DFT results

CaMgZn2Cd [#119]
functional: rVV10
formation energy: -0.23 eV atom⁻¹

BeGaAlSe4 [#82], (001) in-plane biaxial strain of +1.6%
functional: B3LYP+SOC
computed band-gap energy: 2.63 eV

LuAlB2O6 [#148]
functional: PET-OMAD-S (machine-learned potential)
stiffness matrix element C44: 71.03 GPa
polycrystalline Poisson's ratio ν (Hill average): 0.275
isotropic aggregate V_P: 6.927 km/s
transverse sound velocity v_t of the polycrystalline aggregate: 3.858 km/s
Debye temperature from elastic wave velocities: 601.1 K

TmBi2Se4Br [P4/mmm]
functional: r²SCAN
formation energy: -0.82 eV atom⁻¹

LuNbSe4 [C2/c]
functional: SevenNet-l3i5 (machine-learned potential)
cell volume per atom: 24.5 Å^3/atom

TiNH [#216]
functional: HSE
computed band-gap energy: 1.27 eV

L10 ZnPt, using the MnPt cell parameters
functional: r²SCAN
computed band-gap energy: 0.00 eV

CaCuTeF [#129], (001) in-plane biaxial strain of +1.5%
functional: vdW-DF3-opt2
cell volume per atom: 18.8 Å^3/atom

Sr4AsBiO [#107]
functional: WC
computed band-gap energy: 1.06 eV

Ca2IrGaN [#123]
functional: rMS-RPBEl
density of states N(E) averaged over approximately E_F ± 0.4 eV: 0.455 states/eV per atom

CsScO2 [#194]
functional: r²SCAN
cell volume per atom: 16.3 Å^3/atom

Zr4AuGaN2 [#187]
functional: MS-B86bl
density of states N(E) averaged over approximately E_F ± 0.2 eV: 0.470 states/eV per atom

MnPtO3 [#148]
functional: SCAN
computed smallest direct gap: 1.574 eV

β-HfMo2O8, (001) in-plane biaxial strain of -1%
functional: HSE
computed smallest direct gap: 4.549 eV
strain energy E_s: 1.631 meV/atom
mean in-plane stress (negative in compression): -2.119 GPa

TaMo2 [#129]
functional: PET-MAD-S 1.6 (machine-learned potential)
formation energy: -0.08 eV atom⁻¹

SrAl2Te4 [P4/nbm]
functional: AM05
computed band-gap energy: 1.39 eV

Sr2NiCu [#160]
functional: r²SCAN
formation energy: -0.04 eV atom⁻¹

Ta2WRu [#225]
functional: M06-SX
density of states N(E) averaged over approximately E_F ± 0.2 eV: 0.126 states/eV per atom

BaAl2AgGe [#107]
functional: r²SCAN
c-axis resistivity–mean free path product: 200.4 10⁻¹⁶ Ω m²

GaAl3As2BiSb [Cm]
functional: HSE
cell volume per atom: 26.5 Å^3/atom

ZrTiSnSe6 [#156]
functional: rVV10
density of states N(E) averaged over approximately E_F ± 0.2 eV: 0.164 states/eV per atom

KMgAuSe2 [#13]
functional: r2SCAN+D3(BJ)
cell volume per atom: 26.7 Å^3/atom

ordered Ba0.5Ca0.5Te [#160]
functional: SCAN
formation energy: -1.87 eV atom⁻¹

Zr2MoRh [#225]
functional: PET-OMAD-S (machine-learned potential)
G_H: 55.04 GPa
E_Hill: 147.8 GPa
stiffness matrix element C11: 272.0 GPa
stiffness matrix element C12: 97.93 GPa
stiffness matrix element C44: 40.16 GPa
polycrystalline Poisson's ratio ν (Hill average): 0.342

AuRh [#187]
functional: HSE
computed band-gap energy: 0.00 eV

BaSO3 [#11]
functional: GGA-PBEsol
cell volume per atom: 16.0 Å^3/atom

ZnB2O4 [Cccm]
functional: B3LYP
lowest zone-centre optic mode frequency (negative when imaginary): -113.0 cm^-1

Mg2Si [#129]
functional: DFT-LDA
computed band-gap energy: 0.00 eV
observed: Mg2Si (antifluorite, Fm-3m): band gap 0.77 eV (0 K)

VNb2CN2 [Amm2]
functional: r²SCAN
volumetric mass density: 7.433 g/cm3
avg. NN distance r_NN: 2.162 Å
unit-cell parameter a: 2.792 Å
length of lattice vector b: 8.739 Å
lattice constant c: 5.068 Å
average distance from the V site to its 6 nearest neighbors: 2.141 Å

ZrSSe [#11], (100) in-plane biaxial strain of -0.75%
functional: optPBE-vdW
lowest zone-centre optic mode frequency (negative when imaginary): 64.39 cm^-1

LaCoH6 [R-3m], -1% biaxial strain in the (0001) plane
functional: r²SCAN
computed band-gap energy: 2.13 eV

Mg2ZnCd3Se3Te3 [#8]
functional: HSE
cell volume per atom: 30.2 Å^3/atom